First-principles data

## Nb4Rh4AsP3 [Pm]
PET-MAD-S 1.6 (machine-learned potential) results
shear sound speed (polycrystalline): 2.685 km s⁻¹
θD from elastic constants: 368.2 K

## Ag4Zn4Al3GaTe12 [P1]
PET-OMat-S (machine-learned potential) results
shear sound speed (polycrystalline): 1.787 km s⁻¹
θD from elastic constants: 189.8 K

## Nb3V3CoRh [R3]
PET-OMat-S (machine-learned potential) results
shear sound speed (polycrystalline): 3.169 km s⁻¹
θD from elastic constants: 427.8 K

## Zr2CoNiSi2 [Pmc2_1]
PET-OMat-S (machine-learned potential) results
shear sound speed (polycrystalline): 3.606 km s⁻¹
θD from elastic constants: 484.9 K

## ordered RhAl0.625Ga0.375 [P1]
PET-OMAD-S+D3(BJ) (machine-learned potential) results
shear sound speed (polycrystalline): 2.724 km s⁻¹
θD from elastic constants: 385.4 K

## Mg2V2O7 [C2/m]
PBEsol results
shear sound speed (polycrystalline): 3.626 km s⁻¹
θD from elastic constants: 528.0 K

## LaLu2NiAl3Ge2 [Amm2]
PET-OMat-S (machine-learned potential) results
shear sound speed (polycrystalline): 2.763 km s⁻¹
θD from elastic constants: 337.1 K

## Zr2GaSeS3 [C2/m]
PET-OMat-S (machine-learned potential) results
shear sound speed (polycrystalline): 2.225 km s⁻¹
θD from elastic constants: 252.8 K

## Y2TaNbN4O2 [Pm]
HSE06 results
shear sound speed (polycrystalline): 3.243 km s⁻¹
θD from elastic constants: 460.8 K

## Ba4LiCu2AgAs4 [Cm]
PET-MAD-S 1.6 (machine-learned potential) results
shear sound speed (polycrystalline): 1.930 km s⁻¹
θD from elastic constants: 205.2 K

## CdZnHg2Se3Te [Cm]
PET-OMAD-S (machine-learned potential) results
shear sound speed (polycrystalline): 1.526 km s⁻¹
θD from elastic constants: 167.7 K

## Fe12Al3Ga [Imm2]
PET-OMat-S (machine-learned potential) results
shear sound speed (polycrystalline): 2.632 km s⁻¹
θD from elastic constants: 382.0 K